We ran RPBE on Zn4 cluster on Rh(111) (without surface reaction) (remark: the same calculation in r2SCAN+rVV10 missed its lab check; a larger cell may hold a lower, longer shape) and found that its heaped or upright form energy, taken relative to the flat-lying form is 0.86 eV.
When the etch step (*Ge)SiHCl2 + HF(g) → *GeH + SiHCl2F(g) (HF breaking the last Si-Ge back bond) on Ge(111), with one H on each top Ge atom (1.25 nm² cell) is calculated with r2SCAN+rVV10 (remark: its k-points omit Γ, so the gap may be too wide), the slab LUMO energy vs. vacuum after reaction, with any gas-phase product removed is -3.20 eV.
When a surface Mo atom (bonded to 10 Mo, and to C of the adsorbate; level with the adsorbate-free surface's top heavy atom; one of 2 alike) beside intact adsorbed NiCp2 on Mo(110) (clean surface) (adsorption density 0.89 nm⁻²) is calculated with PBEsol ΔSCF on r2SCAN+rVV10 geometries (remark: its lab check passed, but had no case like this; partly dissociated, with a bond stretched by over 18%; at best metastable, as a reacted form is lower), the Mo 3d5/2 core-level binding energy relative to EF (calibrated against one experimental peak) is 227.71 eV and the molybdenum 3d5/2 core-electron binding energy shift (ΔCEBE) from the same level in the substrate is -0.18 eV.
We ran PBE0-D3(BJ)//ωB97X-D3(BJ) on an intermediate complex in the ligand exchange HfI4 + TiCl4 → HfClI3 + TiCl3I in the gas phase (singlet state, after bond formation but before bond cleavage) (remark: not checked against measurements) and found that its H − H(separated reactants) at 298 K is -8.2 kJ mol⁻¹.
When gaseous (CF3CO)2O (name: trifluoroacetic anhydride) is calculated with binary-encounter-Bethe (BEB) theory on G0W0 levels//ωB97X-D3(BJ) (remark: this method missed its lab check), the maximum total ionisation cross section by electron impact is 16.4 Å².
We ran PBEsol with a finer k-mesh on r2SCAN+rVV10 geometries on a shorted capacitor of wurtzite AlN (0001) between Ru(0001) electrodes (8 cation planes thick, hcp Ru strained to fit the film, abrupt single-domain model, with 1/3 H added for each outermost cation at its top interface) (remark: not checked against measurements) and found that its energy difference between polarization states (up minus down) is -0.38 J/m2.
We ran RPBE on r2SCAN geometries on an In atom occupying a Zr lattice site in orthorhombic zirconium silicide ZrSi2 in Cmcm (remark: not checked against measurements) and found that its defect formation energy of dissolved In, chemical potentials fixed by bulk In and bulk Zr is 4.98 eV.
We ran PBEsol ΔSCF on r2SCAN geometries on a Cu atom occupying a Cd lattice site in cadmium telluride CdTe (charge -1, atom: Cd with 4 Te at 2.82 to 2.86 Å, 4.5 Å from the defect) (remark: such values missed their lab check, which had only other elements) and found that its Cd 3d core-level binding energy shift from the defect-free crystal is -0.29 eV.